Calculated properties

| compound | symmetry | functional | compression modulus [GPa] |
|---|---|---|---|
| MnV2B4 | Immm | MACE-MPA-0 (machine-learned potential) | 263 |
| RuPt3Al4 | P4/mmm | MACE-MPA-0 (machine-learned potential) | 215 |
| LaAuCdAs2 | P3m1 | HSE06 | 49 |
| MgLi2SiTe4 | I-42m | PBEsol | 29 |